First-principles data

## Mn2Ga6P [R-3m]
DFT (r2SCAN) results
formation energy: 0.0 eV per atom

## Mo2SrO4 [P4/mmm]
DFT (r2SCAN) results
formation energy: -2.3 eV per atom

## MoTaO4 [I4_1md]
r2SCAN+U results
formation energy: -2.7 eV per atom

## Zn2Co3MnMoHf [Pmm2]
DFT (r2SCAN) results
formation energy: -0.1 eV per atom